First-principles data

rev-vdW-DF2 predicts that the band of the Si-O stretch of O bonded to Hf and Si (mixed with the Hf-O stretch of O bonded to Hf and Si; one mode per cell) at the reacting site after the step O-Hf(OMe)3* + H2S → O-Hf(OMe)2(SH)* + MeOH (earlier: Hf(OMe)4 monomer binds at O-H and loses OMe as MeOH) on (101)-oriented alpha-cristobalite SiO2 with 4.9 Q3 Si-OH surface sites per nm² (cell area 1.6 nm²) (remark: such values missed their lab check in r2SCAN+rVV10; the product may have lower forms) has a harmonic wavenumber of 1018 cm-1.